First-principles data

Task: estimate the r2SCAN-L result for Mo3Pd2V3 (R32) (remark: doubtful: it includes the strain energy of another functional's geometry).
Answer: formation energy 0.0 eV/atom